First-principles data

According to PBEsol, a neutral nitrogen vacancy defect (Vac_N) (next to 2 Hf and 4 Ti) in monoclinic Ti₄HfN₅ in #12 (supercell of 30 atoms) has a DOS within ~0.4 eV of EF of 0.408 states/eV per atom.
According to PBEsol, trigonal Mo₂WTa₂C₅ in #156 has a DOS within ~0.4 eV of EF of 0.415 states/eV per atom.